Calculated properties

| Compound | Space group | Case | Theory | Nearest-neighbor distance averaged over all atoms [Å] | Slab thickness d between the centres of the outermost atoms [Å] | Shortest interatomic distance [Å] |
|---|---|---|---|---|---|---|
| Al₅Co₂Ni₂Pt | P4/mmm | (101) surface plane, 8.3 Å thick film | DFT (PBEsol) | 2.434 | 8.026 | 2.363 |
| RuTi₂W | P4/mmm | (110) surface plane, 8.7 Å thick film | r2SCAN meta-GGA | 2.622 | 6.475 | 2.590 |